At the DFT-r2SCAN level, Ni2SiO4 (Fd-3m) (+3% biaxial strain in the (111) plane) shows a lowest optical phonon at the zone centre (negative if imaginary) of 154.4 cm⁻¹.